BCaPt₆Zr (#99)
functional: PET-OMat-S (machine-learned potential)
elastic constant C11: 242.6 GPa
elastic constant C12: 145.4 GPa
elastic constant C13: 145.0 GPa
elastic constant C33: 233.1 GPa
elastic constant C44: -3.52 GPa

ordered Zr₀.₅Ti₀.₅O₂ (#119), +1.5% uniaxial strain along [001]
functional: CHGNet 0.3.0 (machine-learned potential)
energy relative to the unstrained cell: 0.641 meV/atom
uniaxial stress, positive in tension: 1.049 GPa

Co₂NbPt (#123), on the lattice of NbCo2Ni
functional: WC
density of states within about 0.2 eV of the Fermi level: 0.653 states/eV per atom
mean Fermi velocity: 2.937 10⁵ m/s
spin polarisation near the Fermi level: -6.52 %
largest spin moment on one atom: 0.285 μB

ordered In₀.₅Al₀.₅N (#156), P3m1 order with 50% unlike pairs
functional: DFT-PBE
lattice constant a: 3.336 Å
lattice constant c: 11.00 Å
density: 5.318 g/cm³
mean distance to the nearest neighbour: 1.967 Å

Ir₂NbO₈Ru (#35)
functional: MACE-MPA-0 (machine-learned potential)
remark: without LO-TO splitting
top optical phonon: 688 cm-1

RuCo3 (Pm-3m)
functional: DFT-PBE
lowest optical phonon at the zone centre (negative if imaginary): 174.8 cm⁻¹

ordered ZrSi₀.₅Ge₀.₅ (#31)
functional: DFT-PBEsol
density of states within about 0.2 eV of the Fermi level: 0.237 states/eV per atom

ordered AlP₀.₅As₀.₅ (#8)
functional: GFN1-xTB (tight binding)
volume: 21.5 Å³/atom

AlSb (aluminum antimonide) (#216), +1% uniaxial strain along [111], other dimensions held
functional: GW (G0W0@PBE)
theoretical smallest direct gap: 2.163 eV
measured: unstrained AlSb (F-43m): smallest direct gap 2.22 eV (300 K, optical)

zinc-blende hafnium carbide, +2.4% uniaxial strain along [111], other dimensions held
functional: DFT-PBEsol
remark: without LO-TO splitting
top optical phonon: 546 cm-1

Pb2FeNbO6 (Fm-3m), no spin
functional: rSCAN
remark: doubtful: it includes the strain energy of another functional's geometry
energy relative to the ferromagnetic start: 662.1 meV per Fe atom

Si₄TaTi₂Zr (#47), at 2 GPa
functional: DFT-PBEsol
lattice constant a: 3.627 Å
lattice constant b: 4.406 Å
lattice constant c: 7.563 Å
density: 6.598 g/cm³
mean distance to the nearest neighbour: 2.603 Å
shortest distance from Si to its first shell of neighbours: 2.587 Å